Task: estimate the r2SCAN+rVV10 shifted to the HSE06 gap result for C₁₆H₁₄INO (P2₁).
Answer: refractive index at long wavelengths 1.81, electronic permittivity 3.28, refractive index at 589 nm 1.87, birefringence at long wavelengths 0.324, birefringence at 589 nm 0.389 and Abbe number 18

Q: What does r2SCAN shifted to the HSE06 gap give for Ba₂SrUO₆ (Fm3̄m)?
A: The refractive index at long wavelengths is 1.92, the electronic permittivity is 3.67, the refractive index at 589 nm is 1.95, the Abbe number is 38, the onset of direct absorption at 1 per μm is 4.99 eV and the calculated onset above band gap is 0.76 eV.

Task: estimate the r2SCAN shifted to the HSE06 gap result for CeScS₃ (Pnma).
Answer: refractive index at long wavelengths 2.45, electronic permittivity 5.99, refractive index at 589 nm 2.57, birefringence at long wavelengths 0.043, birefringence at 589 nm 0.048 and Abbe number 14

Q: What does r2SCAN+U+rVV10 shifted to the HSE06 gap give for BaMnO₂I (Cmcm)?
A: The refractive index at long wavelengths is 1.96, the electronic permittivity is 3.84, the refractive index at 589 nm is 2.01, the birefringence at long wavelengths is 0.133, the birefringence at 589 nm is 0.147 and the Abbe number is 25.